First-principles data

Formula, Symmetry, Case, Functional, Result
VMoGe3As, "Cm, monoclinic", -, MACE-MPA-0 (machine-learned potential), lowest zone-centre optic mode frequency (negative when imaginary) 75.29 cm⁻¹
strontium magnesium oxide (Sr4MgO5), "I4/mmm, tetragonal", -, DFT (r2SCAN), ΔHf -2.9 eV/atom
C3BrN, "P21/m, monoclinic", -, PET-MAD-S 1.6+D3(BJ) (machine-learned potential), volume per atom 19 Å3/atom
zirconium tin sulfide (ZrSnS4), "C2/m, monoclinic", -, rev-vdW-DF2, ΔHf -1.0 eV/atom
cesium lead fluoride (CsPb2F5), "I4/mmm, tetragonal", -, rev-vdW-DF2, elastic stiffness c33 32.54 GPa; elastic stiffness c44 0.86 GPa; polycrystalline Poisson's ratio ν (Hill average) 0.375
barium scandium aluminum oxide (BaSc2Al2O7), "P63/m, hexagonal", at 4.5 GPa, hybrid DFT (HSE06), theoretical Eg 6.5 eV
SnSc2Se2Te2, "C2, monoclinic", Imm2 order, DFT-PBEsol, volume per atom 27 Å3/atom
Sc4Mn2Fe2Si3Ge, "Pm, monoclinic", +1.5% biaxial strain in the (010) plane, HSE12, net spin moment 1.1 Bohr magnetons per atom